r²SCAN+U run on MgMnP2O7 in C2, (010) surface finished: surface formation energy = 1.0 J m⁻²
r²SCAN run on Th2CI3 in Ibam, (110) slab (remark: perhaps lowered by a distortion) finished: surface formation energy = 0.2 J m⁻²
r²SCAN run on MgHgIn in P-62m, (11-21) slab finished: surface formation energy = 0.5 J m⁻²
r²SCAN run on KSr3Nb4O12 in Im-3m, (100) slab finished: surface formation energy = 1.2 J m⁻²
r²SCAN run on SrLu2O4 in Cmcm, (130) slab finished: surface formation energy = 1.0 J m⁻²
r²SCAN run on BiInTe in Pnma, (201) slab (remark: may be polar) finished: surface formation energy = 0.4 J m⁻²
r²SCAN run on AgCuZnGeTe4 in I-4, (100) slab finished: surface formation energy = 0.5 J m⁻²
r²SCAN+rVV10 run on ThRh2In2 in Cmc21, (011) slab finished: surface formation energy = 1.4 J m⁻²
r²SCAN run on Cu2InAlSe3S in P1, (1-10) surface finished: surface formation energy = 0.5 J m⁻²
r²SCAN run on ordered Mg0.25Cd0.75S in Pmn21, (210) slab finished: surface formation energy = 0.5 J m⁻²
r²SCAN+rVV10 run on RbK2Au3P2 in R-3m, (0001) slab finished: surface formation energy = 0.4 J m⁻²
r²SCAN run on Ra2Si in Pnma, (100) slab finished: surface formation energy = 0.5 J m⁻²
r²SCAN+rVV10 run on ZnInAlSe4 in I-4, (100) slab finished: surface formation energy = 0.6 J m⁻²
r²SCAN run on SrLa2O4 in Cmce, (021) slab (remark: perhaps lowered by a distortion) finished: surface formation energy = 0.7 J m⁻²
r²SCAN run on Li3Au13 in Im-3m, (100) slab finished: surface formation energy = 1.0 J m⁻²
r²SCAN run on L10 PdAu, (100) slab finished: surface formation energy = 1.4 J m⁻²
r²SCAN run on V5Ge3 in P63/mcm, (11-21) slab finished: surface formation energy = 2.0 J m⁻²
r²SCAN run on Na3MoN3 in Cc, (010) slab finished: surface formation energy = 0.7 J m⁻²
r²SCAN run on AlV3O9 in C2/c, (10-1) slab finished: surface formation energy = 0.6 J m⁻²
r²SCAN run on NaCa3IrO6 in R-3c, (10-11) surface (remark: may be polar) finished: surface formation energy = 1.2 J m⁻²
r²SCAN run on AgZnGaS3 in Cm, (51-2) slab finished: surface formation energy = 0.5 J m⁻²
r²SCAN run on Hf5Si4 in P41212, (112) slab finished: surface formation energy = 2.2 J m⁻²
r²SCAN+rVV10 run on Al2SnCl8 in C2/c, (110) slab (remark: perhaps lowered by a distortion) finished: surface formation energy = 0.1 J m⁻²
r²SCAN+rVV10 run on Ca4In3Ge4 in C2/m, (001) surface finished: surface formation energy = 0.8 J m⁻²